## LiFeZrSnO6 (R3)
PBEsol+SOC results
remark: not the ground state; doubtful: it includes the strain energy of another functional's geometry
alloy formation enthalpy from the R3 parent compounds LiFeSn<sub>2</sub>O<sub>6</sub> and LiFeZr<sub>2</sub>O<sub>6</sub>: 22.52 meV atom⁻¹